Relaxed structures from a DFT study of interstitial H near the interface of Al2O3 on Si(001)

They can include metastable forms and reference structures, such as a clean host or a free molecule. Learned potentials proposed many of the starting structures, and made any amorphous part.

A periodic cell (Al54H5O93Si104, net moment 1 μB), relaxed in HSE06:
256
Lattice="10.8885 0 0 0 10.8885 0 0.0498 0.3116 31.9149" pbc="T T T"
O 1.435 4.224 0.076
O 4.03 7.084 0.122
Si 8.374 2.574 0.549
Si 0.23 5.283 0.54
Si 5.106 5.917 0.532
Si 6.008 10.416 0.502
Si 10.7 0.449 0.676
Si 2.553 3.174 0.711
Si 3.035 8.241 0.722
Si 7.738 8.755 0.652
Si 6.875 1.325 1.838
Si 1.384 6.945 1.815
Si 6.803 6.966 1.845
Si 9.561 4.155 1.885
Si 9.505 9.691 1.874
Si 1.428 1.541 1.976
Si 4.113 4.327 1.975
Si 4.312 9.666 2
Si 5.523 2.828 3.145
Si 2.848 0.145 3.236
Si 8.204 5.583 3.166
Si 0.041 8.307 3.17
Si 8.221 0.124 3.336
Si 0.008 2.849 3.329
Si 2.718 5.646 3.307
Si 5.546 8.26 3.373
Si 6.862 4.203 4.541
Si 1.428 9.659 4.548
Si 4.167 1.53 4.593
Si 1.395 4.237 4.639
Si 9.567 6.948 4.556
Si 9.573 1.482 4.677
Si 4.115 6.944 4.668
Si 6.899 9.632 4.693
Si 5.501 5.548 5.943
Si 0.085 0.113 5.956
Si 5.514 0.152 5.969
Si 2.784 2.866 5.96
Si 8.201 2.87 5.965
Si 0.034 5.603 5.962
Si 2.762 8.324 5.972
Si 8.259 8.272 6.005
Si 1.432 1.483 7.319
Si 6.861 1.51 7.349
Si 4.146 4.215 7.321
Si 9.578 4.215 7.311
Si 6.865 6.905 7.323
Si 1.414 6.952 7.33
Si 4.149 9.671 7.312
Si 9.624 9.655 7.331
Si 2.802 0.129 8.669
Si 8.254 0.135 8.675
Si 0.05 2.845 8.669
Si 5.491 2.874 8.697
Si 8.225 5.548 8.675
Si 2.793 5.582 8.673
Si 0.075 8.311 8.696
Si 5.506 8.295 8.668
Si 4.136 1.496 10.03
Si 1.42 4.211 10.014
Si 4.161 6.933 10.05
Si 9.589 6.927 9.998
Si 1.458 9.66 10.039
Si 6.888 9.657 10.021
Si 9.587 1.493 10.072
Si 6.867 4.218 10.061
Si 0.122 0.142 11.393
Si 5.539 0.16 11.355
Si 2.756 2.838 11.377
Si 8.196 2.847 11.434
Si 0.066 5.593 11.352
Si 5.556 5.613 11.43
Si 8.219 8.241 11.359
Si 2.79 8.28 11.405
Si 9.776 9.448 12.593
Si 4.165 4.187 12.671
Si 9.55 4.29 12.697
Si 4.195 9.682 12.665
Si 1.415 1.515 12.814
Si 6.782 1.532 12.821
Si 1.434 6.888 12.759
Si 6.919 6.964 12.858
H 8.874 10.293 13.621
Si 2.847 5.5 13.999
Si 10.838 2.941 14.054
Si 0.069 8.202 14.141
Si 5.537 8.43 14.103
Si 2.878 10.997 14.054
Si 5.424 2.892 14.16
Si 8.282 5.563 14.222
Si 7.872 0.417 14.534
Si 4.161 6.968 15.255
Si 1.45 9.671 15.334
Si 1.44 4.192 15.353
Si 6.829 4.191 15.529
Si 4.105 1.491 15.555
Si 9.493 1.733 15.588
Si 9.6 6.95 15.665
Si 6.684 9.703 15.788
Si 0.45 0.591 16.384
Si 2.139 2.278 16.555
Si 5.712 5.915 16.638
Si 2.674 8.137 16.602
Si 0.517 5.81 16.748
Si 7.983 8.129 17.024
Si 5.565 0.464 17.129
Si 7.931 2.751 17.082
O 1.569 7.022 17.128
O 6.872 6.925 17.267
O 6.95 1.399 17.559
H 0.159 0.277 17.812
H 4.946 5.366 17.773
O 3.577 8.713 17.794
O 2.16 2.353 18.218
O 0.436 5.055 18.201
O 8.532 8.768 18.392
O 8.244 3.381 18.507
O 5.158 0.42 18.761
Al 1.05 3.632 19.244
Al 1.595 0.86 19.288
O 1.483 10.039 19.293
Al 7.005 0.903 19.434
Al 3.715 8.275 19.454
O 8.766 0.621 19.627
O 2.488 4.666 19.61
O 5.415 7.62 19.615
O 0.325 2.058 19.679
O 5.401 4.708 19.846
Al 1.147 6.049 19.759
O 7.902 5.628 19.882
Al 8.636 9.645 19.936
O 2.232 7.478 19.997
Al 6.241 6.164 20.057
O 10.681 7.207 20.106
Al 7.608 3.792 20.175
O 6.568 2.307 20.345
O 6.893 10.166 20.305
Al 4.417 0.223 20.43
Al 0.844 8.785 20.36
O 2.872 1.066 20.515
Al 9.819 1.614 20.638
Al 3.891 4.428 20.593
O 0.262 4.677 20.572
Al 9.109 6.641 20.715
O 4.269 9.413 20.695
O 10.159 9.63 20.813
Al 6.008 8.729 20.972
O 8.069 8.118 21.09
O 9.058 3.143 21.178
O 4.12 3.037 21.648
O 6.102 6.623 21.802
O 5.218 0.735 21.934
O 10.606 0.936 22.046
O 3.401 5.5 22.02
Al 2.793 1.913 22.067
Al 5.84 2.504 22.082
O 6.921 4.064 22.07
Al 10.427 4.436 22.146
O 1.367 9.208 22.118
O 9.08 5.699 22.242
O 1.515 3.123 22.392
Al 10.636 10.04 22.52
O 6.205 9.147 22.738
Al 4.649 6.47 22.763
O 7.354 1.676 22.926
Al 8.197 8.451 22.892
Al 6.657 10.937 22.919
Al 8.318 3.125 22.981
Al 2.165 4.649 22.988
O 0.712 5.608 23.055
Al 7.219 5.583 23.108
O 9.986 8.311 23.189
O 2.16 0.891 23.333
O 3.976 7.968 23.266
O 8.337 10.221 23.258
Al 2.42 8.768 23.412
Al 0.417 1.806 23.517
O 10.063 3.17 23.45
Al 10.896 6.994 23.947
O 5.285 2.737 23.979
O 5.481 5.574 23.997
O 7.647 7.158 23.964
O 10.737 10.829 24.245
O 7.954 4.358 24.315
Al 4.974 9.18 24.28
O 2.982 4.147 24.448
O 5.723 10.828 24.505
O 1.461 7.838 24.575
Al 4.747 4.21 24.714
O 3.192 9.755 24.723
Al 9.126 10.482 24.84
Al 2.141 0.443 25.086
Al 5.077 1.426 25.095
O 1.043 2.056 25.3
O 10.265 6.152 25.361
Al 8.876 5.069 25.596
O 3.445 1.57 25.685
Al 7.396 7.687 25.653
O 5.707 8.297 25.65
O 8.553 9.047 25.702
Al 2.33 3.144 25.854
O 8.542 0.597 26.194
Al 2.001 8.441 26.195
O 7.732 6.108 26.447
O 1.437 10.223 26.44
O 4.505 4.348 26.489
O 5.873 2.011 26.573
O 1.855 4.888 26.611
O 9.871 4.228 26.816
O 3.47 7.438 26.759
Al 0.28 5.749 26.923
Al 3.411 5.707 27.068
Al 7.353 1.369 27.191
O 0.801 7.523 27.181
Al 5.192 8.117 27.422
Al 8.23 9.761 27.359
O 2.768 2.878 27.72
Al 4.739 2.869 27.69
O 7.252 8.293 27.674
Al 0.416 10.864 27.751
O 9.939 9.731 27.95
Al 9.674 2.985 27.999
O 7.966 2.65 28.179
Al 7.623 6.596 28.171
O 7.057 10.888 28.229
O 10.621 1.526 28.334
O 5.661 6.547 28.262
O 4.694 9.427 28.389
O 9.438 6.9 28.543
Al 10.643 8.142 28.477
O 0.51 5.24 28.686
O 4.444 1.358 28.795
Al 1.91 4.206 28.798
O 3.331 5.277 28.841
O 1.808 10.955 28.935
Al 2.715 1.553 28.952
O 5.617 3.782 28.961
Al 5.462 10.752 29.133
O 7.969 5.231 29.292
Al 5.012 5.403 29.416
Al 7.3 3.643 29.537
Al 9.819 5.418 29.625
O 9.905 3.517 29.684
O 1.652 2.721 29.859
O 0.565 8.613 29.87
Al 10.87 2.09 30.171
Al 1.413 9.955 30.377
O 5.714 10.903 30.851
O 0.418 0.454 31.033
O 5.53 5.566 31.032
O 7.544 3.17 31.161
O 10.298 6.006 31.18
H 8.204 8.685 31.185
H 3.393 2.849 31.538
O 2.61 9.602 31.515
O 9.794 1.99 31.885

A periodic cell (Al54H5O93Si104, charge -1), relaxed in HSE06:
256
Lattice="10.8885 0 0 0 10.8885 0 0.0498 0.3116 31.9149" pbc="T T T"
O 1.428 4.233 0.082
O 4.027 7.096 0.124
Si 0.223 5.293 0.543
Si 5.102 5.928 0.535
Si 6.005 10.427 0.508
Si 8.372 2.584 0.553
Si 10.699 0.462 0.682
Si 2.549 3.188 0.718
Si 3.031 8.252 0.728
Si 7.737 8.771 0.665
Si 6.872 1.34 1.845
Si 1.378 6.959 1.821
Si 9.555 4.17 1.891
Si 6.799 6.979 1.851
Si 9.501 9.712 1.891
Si 1.427 1.555 1.983
Si 4.109 4.342 1.983
Si 4.307 9.68 2.006
Si 2.847 0.161 3.246
Si 5.522 2.845 3.156
Si 8.202 5.6 3.175
Si 0.039 8.325 3.182
Si 0.006 2.867 3.336
Si 2.715 5.663 3.317
Si 8.214 0.146 3.354
Si 5.543 8.277 3.381
Si 4.165 1.546 4.606
Si 6.861 4.222 4.552
Si 9.564 6.967 4.569
Si 1.426 9.679 4.561
Si 9.571 1.509 4.692
Si 1.391 4.255 4.652
Si 4.112 6.964 4.68
Si 6.889 9.65 4.711
Si 0.083 0.137 5.969
Si 5.503 0.169 5.995
Si 2.783 2.885 5.973
Si 8.203 2.9 5.984
Si 0.032 5.624 5.978
Si 5.502 5.57 5.955
Si 2.76 8.345 5.987
Si 8.257 8.294 6.02
Si 1.427 1.508 7.337
Si 4.149 4.235 7.33
Si 9.573 4.251 7.342
Si 6.862 6.929 7.341
Si 1.413 6.975 7.346
Si 4.128 9.692 7.347
Si 9.622 9.68 7.344
Si 6.868 1.53 7.358
Si 2.774 0.152 8.711
Si 8.258 0.16 8.694
Si 0.05 2.872 8.689
Si 5.502 2.895 8.7
Si 2.797 5.602 8.683
Si 8.226 5.594 8.716
Si 0.075 8.339 8.711
Si 5.504 8.317 8.688
Si 4.15 1.518 10.03
Si 1.424 4.24 10.028
Si 9.59 6.988 10.041
Si 6.889 9.681 10.038
Si 9.594 1.518 10.097
Si 6.873 4.233 10.078
Si 4.159 6.95 10.068
Si 1.417 9.687 10.095
Si 5.557 0.201 11.366
Si 2.777 2.857 11.372
Si 0.07 5.63 11.362
Si 5.559 5.623 11.445
Si 2.788 8.306 11.42
Si 8.238 8.325 11.422
Si 0.057 0.147 11.481
Si 8.203 2.866 11.456
Si 4.178 4.188 12.691
Si 9.575 4.309 12.701
Si 4.216 9.699 12.664
Si 1.464 1.516 12.8
Si 1.412 6.943 12.781
Si 9.555 9.662 12.844
Si 6.864 1.494 12.856
Si 6.929 6.987 12.852
Si 0.033 2.96 14.006
Si 2.856 5.542 14.003
Si 5.548 8.433 14.098
Si 2.898 10.993 14.061
Si 5.475 2.887 14.158
Si 8.307 5.599 14.21
Si 0.04 8.294 14.168
Si 8.191 11.006 14.248
H 8.236 2.797 14.599
Si 1.476 4.213 15.344
Si 4.187 6.977 15.266
Si 9.387 1.813 15.364
Si 1.47 9.705 15.38
Si 4.116 1.505 15.544
Si 6.923 4.168 15.495
Si 9.619 6.97 15.669
Si 6.791 9.695 15.704
Si 0.416 0.657 16.319
Si 2.145 2.282 16.529
Si 5.746 5.88 16.607
Si 2.693 8.142 16.596
Si 0.534 5.818 16.736
Si 7.982 8.108 17.02
Si 5.617 0.458 17.074
Si 7.999 2.75 17.09
O 1.587 7.026 17.138
O 6.874 6.91 17.291
O 6.977 1.397 17.527
H 4.948 5.351 17.736
H 0.179 0.397 17.781
O 3.588 8.72 17.799
O 2.153 2.377 18.198
O 0.447 5.057 18.194
O 8.514 8.759 18.398
O 8.287 3.318 18.554
O 5.202 0.38 18.715
Al 1.585 0.845 19.215
Al 1.059 3.621 19.221
O 1.466 10.023 19.294
Al 7.022 0.899 19.396
Al 3.707 8.267 19.449
O 8.776 0.604 19.62
O 2.489 4.661 19.615
O 5.405 7.603 19.634
O 0.343 2.052 19.69
Al 1.145 6.037 19.741
O 5.411 4.684 19.847
O 7.905 5.603 19.877
Al 8.637 9.637 19.929
Al 6.246 6.147 20.039
O 2.23 7.467 20.004
O 10.677 7.195 20.1
Al 7.609 3.769 20.176
O 6.565 2.28 20.341
O 6.901 10.172 20.323
Al 4.432 0.221 20.382
Al 0.838 8.77 20.351
O 2.881 1.056 20.457
Al 9.828 1.603 20.625
Al 3.895 4.412 20.582
O 0.26 4.664 20.563
Al 9.107 6.626 20.701
O 4.271 9.415 20.678
O 10.151 9.609 20.821
Al 6.004 8.733 20.953
O 8.061 8.099 21.083
O 9.062 3.125 21.191
O 4.113 3.018 21.639
O 6.115 6.576 21.801
O 5.203 0.72 21.92
O 10.591 0.921 22.05
Al 2.79 1.876 22.024
O 3.406 5.476 22.02
Al 5.834 2.482 22.07
O 6.921 4.035 22.071
Al 10.416 4.418 22.128
O 1.362 9.187 22.116
O 9.077 5.688 22.237
O 1.517 3.091 22.388
Al 10.638 10.024 22.515
O 6.194 9.124 22.728
Al 4.657 6.449 22.752
O 7.346 1.654 22.929
Al 8.197 8.43 22.877
Al 6.648 10.916 22.896
Al 8.316 3.1 22.98
Al 2.164 4.622 22.973
O 0.71 5.582 23.048
Al 7.218 5.565 23.091
O 9.984 8.292 23.19
O 2.16 0.865 23.311
O 3.976 7.947 23.256
O 8.325 10.197 23.261
Al 2.416 8.738 23.401
Al 0.423 1.805 23.494
O 10.063 3.161 23.454
Al 10.895 6.97 23.931
O 5.279 2.724 23.975
O 5.479 5.564 24.001
O 7.646 7.141 23.957
O 10.741 10.799 24.247
O 7.95 4.343 24.312
Al 4.971 9.159 24.266
O 2.974 4.138 24.45
O 5.71 10.81 24.489
O 1.461 7.809 24.568
Al 4.743 4.197 24.705
O 3.178 9.723 24.725
Al 9.126 10.459 24.832
Al 2.125 0.42 25.064
Al 5.069 1.408 25.081
O 1.04 2.038 25.285
O 10.267 6.137 25.355
Al 8.875 5.057 25.586
Al 7.395 7.673 25.639
O 5.707 8.287 25.646
O 3.436 1.544 25.668
O 8.555 9.027 25.706
Al 2.332 3.116 25.84
O 8.536 0.577 26.188
Al 2.005 8.434 26.178
O 7.735 6.101 26.443
O 1.435 10.213 26.438
O 4.511 4.335 26.484
O 5.865 1.99 26.567
O 1.856 4.867 26.63
O 9.869 4.219 26.811
O 3.471 7.427 26.754
Al 0.279 5.744 26.916
Al 3.422 5.696 27.06
Al 7.349 1.356 27.183
O 0.802 7.516 27.173
Al 5.196 8.11 27.419
Al 8.228 9.751 27.356
O 2.777 2.858 27.705
Al 4.743 2.86 27.686
O 7.244 8.287 27.679
Al 0.415 10.858 27.746
O 9.938 9.725 27.948
Al 9.669 2.977 27.993
O 7.96 2.641 28.17
Al 7.622 6.59 28.165
O 7.057 10.88 28.229
O 10.618 1.52 28.328
O 5.658 6.535 28.255
O 4.695 9.418 28.39
O 9.435 6.9 28.542
Al 10.646 8.137 28.47
O 0.503 5.24 28.682
O 4.445 1.351 28.799
Al 1.907 4.203 28.759
O 3.334 5.265 28.832
Al 2.716 1.549 28.949
O 1.805 10.954 28.935
O 5.619 3.775 28.96
Al 5.462 10.744 29.136
O 7.968 5.226 29.285
Al 5.011 5.396 29.416
Al 7.303 3.636 29.532
Al 9.818 5.416 29.621
O 9.898 3.514 29.676
O 1.649 2.726 29.839
O 0.566 8.613 29.863
Al 10.87 2.093 30.168
Al 1.407 9.957 30.379
O 5.716 10.903 30.853
O 0.415 0.46 31.036
O 5.521 5.575 31.032
O 7.545 3.172 31.159
O 10.294 6.007 31.176
H 8.208 8.705 31.198
H 3.382 2.865 31.538
O 2.606 9.609 31.515
O 9.795 2.003 31.886

A periodic cell (Al54H5O93Si104, net moment 1 μB), relaxed in HSE06:
256
Lattice="10.8885 0 0 0 10.8885 0 0.0498 0.3116 31.9149" pbc="T T T"
O 1.45 4.243 0.069
O 4.037 7.095 0.123
Si 0.238 5.296 0.534
Si 5.112 5.927 0.533
Si 6.014 10.43 0.502
Si 8.38 2.584 0.552
Si 10.706 0.456 0.683
Si 2.566 3.192 0.708
Si 3.041 8.252 0.723
Si 7.748 8.773 0.657
Si 6.881 1.339 1.844
Si 1.389 6.96 1.817
Si 6.812 6.979 1.843
Si 9.57 4.171 1.882
Si 9.508 9.709 1.891
Si 1.442 1.556 1.969
Si 4.12 4.343 1.983
Si 4.318 9.681 1.998
Si 2.859 0.162 3.236
Si 5.534 2.844 3.152
Si 8.216 5.6 3.165
Si 0.05 8.324 3.178
Si 0.025 2.869 3.322
Si 2.726 5.664 3.313
Si 8.225 0.147 3.353
Si 5.556 8.277 3.371
Si 6.875 4.222 4.545
Si 4.177 1.544 4.598
Si 1.404 4.253 4.645
Si 9.575 6.965 4.562
Si 1.44 9.679 4.552
Si 9.591 1.513 4.678
Si 4.126 6.965 4.671
Si 6.9 9.648 4.704
Si 5.515 5.57 5.944
Si 0.099 0.141 5.956
Si 5.514 0.165 5.985
Si 2.796 2.883 5.965
Si 8.226 2.902 5.971
Si 0.045 5.623 5.969
Si 2.774 8.344 5.979
Si 8.267 8.292 6.011
Si 1.443 1.507 7.33
Si 6.891 1.525 7.335
Si 4.163 4.234 7.319
Si 9.587 4.256 7.338
Si 6.872 6.927 7.333
Si 1.428 6.97 7.334
Si 4.14 9.689 7.341
Si 9.637 9.683 7.324
Si 8.267 0.149 8.68
Si 2.794 0.154 8.704
Si 0.066 2.873 8.677
Si 5.536 2.895 8.668
Si 2.804 5.592 8.675
Si 8.243 5.605 8.71
Si 0.092 8.349 8.685
Si 5.511 8.309 8.682
Si 4.197 1.52 9.999
Si 1.433 4.233 10.029
Si 9.601 7.022 10.022
Si 6.902 9.667 10.03
Si 9.606 1.511 10.072
Si 6.889 4.233 10.061
Si 4.165 6.938 10.061
Si 1.431 9.682 10.081
Si 5.564 0.181 11.344
Si 2.813 2.847 11.336
Si 0.075 5.647 11.33
Si 8.209 2.849 11.432
Si 5.57 5.607 11.435
Si 2.792 8.295 11.41
Si 8.242 8.323 11.428
Si 0.052 0.135 11.454
Si 9.554 4.342 12.648
Si 1.523 1.467 12.722
Si 4.194 4.172 12.687
Si 4.237 9.674 12.651
Si 6.851 1.487 12.834
Si 1.41 6.935 12.773
Si 6.944 6.952 12.85
Si 9.541 9.688 12.848
Si 0.414 3.26 13.642
Si 2.89 5.555 13.992
Si 2.914 10.965 14.039
Si 10.898 8.277 14.145
Si 5.573 8.42 14.086
Si 5.469 2.855 14.167
Si 8.304 5.559 14.231
Si 8.127 11.005 14.27
H 9.864 2.661 14.753
Si 4.196 6.997 15.255
Si 1.462 9.68 15.329
Si 1.537 4.257 15.376
Si 6.851 4.183 15.536
Si 4.094 1.47 15.551
Si 9.369 1.543 15.672
Si 9.61 6.96 15.67
Si 6.753 9.68 15.725
Si 0.486 0.631 16.345
Si 2.147 2.309 16.54
Si 5.721 5.905 16.636
Si 2.691 8.154 16.598
Si 0.526 5.835 16.743
Si 7.98 8.107 17.025
Si 5.538 0.41 17.123
Si 7.879 2.698 17.107
O 1.582 7.041 17.123
O 6.878 6.901 17.287
O 6.872 1.386 17.571
H 0.193 0.312 17.773
H 4.935 5.351 17.756
O 3.583 8.73 17.799
O 2.153 2.356 18.206
O 0.443 5.061 18.187
O 8.516 8.762 18.392
O 8.23 3.341 18.514
O 5.131 0.336 18.753
Al 1.031 3.625 19.235
Al 1.581 0.853 19.269
O 1.459 10.032 19.282
Al 6.974 0.871 19.446
Al 3.709 8.258 19.452
O 8.739 0.602 19.619
O 2.466 4.653 19.625
O 5.408 7.606 19.605
O 0.307 2.048 19.662
O 5.384 4.694 19.841
Al 1.132 6.04 19.759
O 7.89 5.603 19.881
Al 8.619 9.624 19.941
Al 6.231 6.147 20.045
O 2.22 7.468 19.987
O 10.668 7.199 20.105
Al 7.591 3.768 20.18
O 6.539 2.286 20.341
O 6.878 10.142 20.326
Al 0.831 8.777 20.353
Al 4.39 11.074 20.435
O 2.856 1.051 20.504
Al 9.805 1.593 20.626
Al 3.877 4.416 20.595
O 0.222 4.669 20.552
Al 9.102 6.614 20.715
O 4.25 9.377 20.715
O 10.145 9.62 20.81
Al 5.995 8.693 20.985
O 8.063 8.095 21.092
O 9.041 3.116 21.176
O 4.102 3.022 21.648
O 6.086 6.619 21.792
O 5.2 0.713 21.929
O 10.6 0.923 22.034
O 3.393 5.49 22.019
Al 2.767 1.906 22.054
Al 5.82 2.484 22.083
O 6.906 4.047 22.065
Al 10.425 4.413 22.143
O 1.357 9.199 22.113
O 9.069 5.674 22.243
O 1.492 3.123 22.373
Al 10.624 10.029 22.515
O 6.195 9.127 22.747
Al 4.64 6.458 22.763
O 7.338 1.659 22.919
Al 8.192 8.435 22.892
Al 6.644 10.918 22.913
Al 8.305 3.107 22.977
Al 2.157 4.638 22.985
O 0.704 5.598 23.044
Al 7.213 5.566 23.106
O 9.98 8.298 23.187
O 8.329 10.207 23.249
O 2.144 0.891 23.33
O 3.965 7.952 23.273
O 10.049 3.151 23.449
Al 2.411 8.758 23.407
Al 0.398 1.785 23.52
Al 10.891 6.981 23.943
O 5.277 2.723 23.976
O 5.476 5.557 23.989
O 7.64 7.141 23.962
O 10.72 10.826 24.238
O 7.943 4.34 24.314
Al 4.965 9.168 24.282
O 2.975 4.128 24.439
O 5.715 10.817 24.504
O 1.453 7.829 24.572
Al 4.738 4.196 24.711
O 3.184 9.753 24.713
Al 9.11 10.475 24.834
Al 2.137 0.438 25.084
Al 5.07 1.415 25.096
O 1.035 2.046 25.3
O 10.257 6.138 25.354
Al 8.868 5.056 25.592
O 3.439 1.563 25.688
Al 7.387 7.675 25.651
O 5.698 8.284 25.651
O 8.541 9.039 25.695
Al 2.319 3.139 25.854
O 8.532 0.591 26.188
Al 1.99 8.431 26.194
O 7.725 6.096 26.444
O 1.43 10.214 26.435
O 4.494 4.339 26.486
O 5.868 2.006 26.572
O 1.849 4.888 26.59
O 9.865 4.218 26.813
O 3.461 7.432 26.76
Al 0.274 5.737 26.917
Al 3.399 5.699 27.066
Al 7.348 1.364 27.19
O 0.79 7.512 27.177
Al 5.185 8.109 27.424
Al 8.221 9.753 27.355
O 2.755 2.877 27.724
Al 4.732 2.864 27.689
O 7.247 8.283 27.671
Al 0.409 10.856 27.749
O 9.932 9.723 27.942
Al 9.67 2.977 28
O 7.961 2.642 28.182
Al 7.618 6.586 28.168
O 7.051 10.88 28.225
O 10.615 1.518 28.335
O 5.655 6.539 28.261
O 4.692 9.42 28.392
O 9.433 6.89 28.539
Al 10.636 8.135 28.473
O 0.508 5.228 28.68
O 4.436 1.352 28.791
Al 1.906 4.196 28.821
O 3.325 5.271 28.84
O 1.801 10.948 28.933
Al 2.708 1.545 28.952
O 5.611 3.776 28.962
Al 5.458 10.747 29.134
O 7.966 5.223 29.291
Al 5.006 5.399 29.418
Al 7.294 3.637 29.538
Al 9.817 5.411 29.622
O 9.904 3.512 29.683
O 1.649 2.709 29.87
O 0.561 8.609 29.863
Al 10.863 2.082 30.175
Al 1.407 9.95 30.377
O 5.719 10.912 30.849
O 0.411 0.447 31.037
O 5.525 5.568 31.033
O 7.547 3.171 31.163
O 10.305 6.009 31.171
H 8.225 8.709 31.192
H 3.412 2.878 31.532
O 2.611 9.605 31.509
O 9.8 1.997 31.888
